We ran rev-vdW-DF2 on an ordered monolayer of the carboxylic acid C9H18O2 (R-COOH → RCOO* + H*, R = octyl, H* on a surface anion) on bare tetragonal SrTiO3(001), TiO2-ended (coverage 4.95 molecules nm⁻², 3 per surface cell) (remark: this kind of calculation missed its lab check) and found that its monolayer thickness (from the uncoated surface's top atom to the molecules', not counting H) is 11.3 Å.
We ran rev-vdW-DF2 on H2O adsorbed on Ru(10-15) precovered with 1.8 PhEt per nm² (1.69 nm² cell, PhEt: ethylbenzene) and found that its net Bader charge on the adsorbate is -0.02 e, its work function change on adsorption is -0.02 eV and its highest harmonic wavenumber of the adsorbate is 3457 cm-1.